DFT results

compound & symmetry & method & result \\
\hline
hexagonal InCa$_{2}$ & P6$_{3}$/mmc & DFT-r2SCAN & Im ε$_{inter}$ at ħω = 0.5 eV 18; Im ε$_{inter}$ at ħω = 0.75 eV 25; Im ε$_{inter}$ at ħω = 1 eV 24; Im ε$_{inter}$ at ħω = 1.25 eV 24; Im ε$_{inter}$ at ħω = 1.5 eV 26; Im ε$_{inter}$ at ħω = 2 eV 14 \\
monoclinic BiTlRb$_{2}$ & P2$_{1}$/m & r2SCAN+rVV10 & barycentre of the filled part of the Bi 6s band referenced to the valence band edge E$_{v}$ -9.79 eV; per-atom electron population of the occupied Bi(6p) states 4.0; barycentre of the filled part of the Bi 6p band referenced to the valence band edge E$_{v}$ -0.95 eV \\
Li4AmAs2 & R-3m & DFT-r2SCAN & CIELAB lightness L* 59; CIE 1976 a* coordinate -4; color parameter b* -8; chroma in the CIE L*a*b* colour space 9 \\
tetragonal InZn$_{2}$SrGe & I4mm & DFT-r2SCAN & Im ε$_{inter}$ at ħω = 3 eV 17; Im ε$_{inter}$ at ħω = 5 eV 5.4 \\
rhombohedral Y$_{6}$PoO$_{12}$ & R$\bar{3}$ & DFT-r2SCAN & formation energy -3.3 eV atom⁻¹ \\
hexagonal Cu$_{2}$MgBa & P6$_{3}$/mmc & DFT-r2SCAN & spectral position of the reflectivity minimum 410 nm; R at the reflectance dip 37 % \\
cubic Li$_{8}$NaNSe$_{3}$ & Pm$\bar{3}$m & DFT-r2SCAN & EFG tensor eigenvalue V$_{zz}$ for Na 0.00 ×10²¹ V/m²; EFG tensor eigenvalue V$_{zz}$ for Li -0.29 ×10²¹ V/m²; η$_{Q}$(Li) 0.00; magnitude of e²qQ/h at the Li site 0.276 MHz; Li NQR frequency ν$_{NQR}$ (highest line) 0.138 MHz; EFG tensor eigenvalue V$_{zz}$ for N 0.00 ×10²¹ V/m² \\
monoclinic InZnCsAs$_{2}$ & C2/m & r2SCAN+rVV10 & m*$_{DOS}$ (electrons) 0.93 m0; effective conduction band density of states (300 K) 2.3e+19 per cm³; energy separation between the two lowest conduction bands 0.26 eV; hole effective mass 0.59 m0; m$_{h}$* (DOS) 1.4 m0; effective density of states in the valence band at room temperature 4.3e+19 per cm³ \\
cubic GaCuNb$_{6}$ & Pm$\bar{3}$ & DFT-r2SCAN & per-atom electron population of the occupied Nb(4d) states 4.3; mean energy of the filled niobium 4d states measured from the Fermi level -1.98 eV; per-atom electron population of the occupied Cu(3d) states 9.6; mean energy of the filled copper 3d states measured from the Fermi level -3.39 eV; per-atom electron population of the occupied Ga(4s) states 1.0; mean energy of the filled gallium 4s states measured from the Fermi level -7.21 eV \\
tetragonal Ga$_{2}$RhCo & P4/mmm & DFT-r2SCAN & total magnetic moment per atom 0.0 Bohr magnetons per atom \\
orthorhombic GaRh$_{3}$La$_{3}$ & Cmcm & DFT-r2SCAN & Rh–Ga nearest-neighbor distance 2.55 Å; La–Rh nearest-neighbor distance 2.91 Å \\
triclinic Fe$_{7}$Pb$_{7}$F$_{34}$ & P$\bar{1}$ & r2SCAN+U & Weiss temperature -123 K \\
monoclinic ordered GdI$_{0.5}$Cl$_{2.5}$ & Pm & r2SCAN+rVV10 & effective density of states in the valence band at room temperature 1.9e+20 per cm³; energy separation to the next valence band of the same spin 0.10 eV; energy separation between the spin-up and spin-down valence-band maxima 0.02 eV \\
tetragonal ordered CaMg$_{0.8}$Zn$_{0.2}$ & P4/mmm & DFT-r2SCAN & volume-normalised absorption cross-section of a small spherical particle in water over 400–700 nm 34 μm²/μm³; volume-normalised absorption cross-section of a small spherical particle in water over 700–1350 nm 7.7 μm²/μm³ \\
TiNiRhPd & Pmmm & DFT-r2SCAN & spectral position of the reflectivity minimum 400 nm; R at the reflectance dip 65 % \\
monoclinic Os$_{3}$Ru$_{3}$W$_{2}$ & Pm & DFT-r2SCAN & ω$_{p}$ 5.49 eV; root-mean-square Fermi velocity 4.27 ×10⁵ m/s; ρλ 7.50 ×10⁻¹⁶ Ω m²; minimum plasma energy ħω_p 4.66 eV; maximum Drude plasma frequency 6.81 eV; ρ × λ (best axis) 4.93 ×10⁻¹⁶ Ω m² \\
tetragonal PtYLa & P4/nmm & DFT-r2SCAN & density of states at the Fermi level with spin-orbit coupling 1.10 per eV per atom; cohesive energy with SOC 5.27 eV atom⁻¹ \\
cubic LaSr$_{3}$As$_{3}$ & P2$_{1}$3 & r2SCAN+rVV10 & atomic volume 29 Å³/atom \\
tetragonal PdRh$_{2}$Mg$_{2}$Sc$_{5}$ & P4/mbm & DFT-r2SCAN & ρλ along the worst axis 27.5 ×10⁻¹⁶ Ω m² \\
triclinic SrCaNiP$_{2}$O$_{8}$ & P$\bar{1}$ & r2SCAN+U & theoretical minimum vertical gap between the valence and conduction bands 3.71 eV \\
La6GeSi2Br3 & C2/m & r2SCAN+rVV10 & formation energy -1.4 eV atom⁻¹ \\
trigonal AgSbP$_{2}$O$_{8}$ & P$\bar{3}$ & r2SCAN shifted to the HSE06 gap & n$_{o}$(589 nm) 1.73; refractive index along the c axis at 589 nm 1.79 \\
Dy2PdGe6 & Cmce & DFT-r2SCAN & average Bader volume of Dy 17.0 Å³; average Bader volume of Pd 19.4 Å³; average Bader volume of Ge 20.6 Å³ \\
tetragonal ZnAu$_{6}$Pt & I4/mmm & DFT-r2SCAN & Im ε$_{inter}$ at ħω = 3 eV 9.0; Im ε$_{inter}$ at ħω = 5 eV 5.5 \\